| Compound | System | Method | Remark | Ionization potential (IP) on the positive-polarization side [eV] | Ionization energy of the negative polar surface [eV] | Depth of the conduction band minimum below the vacuum level of the positive polar face [eV] | Electron affinity (EA) on the face with negative polarisation charge [eV] | Computed bandgap energy (counting any surface states) [eV] |
|---|---|---|---|---|---|---|---|---|
| freestanding (111)-oriented HfO2 thin film 3 cation layers thick, cut from the ferroelectric orthorhombic Pca2_1 phase | polarization along c, 1 OH⁻ adsorbed on the positive surface and 1 H⁺ on the negative surface per 45 Å² cell | one-shot HSE06 on r2SCAN+rVV10 orbitals and geometries | not checked against measurements; sensitive to the arrangement of H; the k-mesh can miss a band edge | 7.27 | 6.89 | 1.62 | 1.23 | 5.66 |